First-principles data

r2SCAN+SOC run on Sr2Pt3AuAs4 (P-4m2, tetragonal), neutral point defect Sr(Pt) (4-fold site), supercell of 40 atoms finished: density of states within about 0.4 eV of the Fermi level = 0.321 states/eV per atom
GGA-PBEsol run on Sn3Ge9Si2 (P1, triclinic), neutral point defect Si(Sn) (site 1 of 3), supercell of 28 atoms finished: density of states within about 0.4 eV of the Fermi level = 0.063 states/eV per atom
GGA-PBEsol run on NbVB (I4/mmm, tetragonal), neutral point defect v(B), supercell of 30 atoms finished: density of states within about 0.4 eV of the Fermi level = 0.527 states/eV per atom
HSE06 run on Ti3NiGe2Si2 (Pm, monoclinic), vanadium dopant on a titanium site (6-fold site), 1/12 substitution finished: density of states within about 0.4 eV of the Fermi level = 0.405 states/eV per atom